Simulation summary

trigonal La₃Pt₂CuIn₃ (P31m, trigonal)
functional: DFT-PBEsol
N(E) within ~0.4 eV of E_F: 0.565 states/eV per atom